amorphous gallium zinc oxide with an atomic Ga:Zn ratio of 1:5, O atom (neighbours Ga at 1.89 Å (which has 4 O), Zn at 1.92 Å (3 O), Zn at 2.15 Å (4 O), Zn at 2.25 Å (5 O)), pristine, quenched model 3, 1 eV broadening, energies calibrated against the measured ZnO peak
functional: r2SCAN with half a core hole
remark: not checked against measurements; a learned potential made the glass
peak cross-section of the O K-edge absorption (the only peak): 1.17 Mb

zinc-blende Si₀.₅Ge₀.₅, Re_Si, an ordered alloy, charge 0, spin 1/2, about D2d symmetry, nucleus: Ge with 4 Si at 2.40 Å, 6.05 Å from the atom with the most spin, mean of 4 alike
functional: DD-PBE0 on HSE06 geometries
remark: the isotropic part lacks core polarization
isotropic ⁷³Ge hyperfine coupling a: 0.50 MHz
axial ⁷³Ge hyperfine coupling b (A∥ = a + 2b): 0.13 MHz